First-principles data

Compound  Space group  Theory  Result
tetragonal MnNiPt6  I4/mmm  v2-sregTM  D(E) averaged from about 0.2 eV below to about 0.2 eV above EF 1.031 states/eV per atom; near-EF spin polarization 19.71 %; largest on-site spin moment 3.617 μB
orthorhombic Fe2Pd3Pt2Ni  Amm2  DFT (PBEsol)  volume 13.5 Å3/atom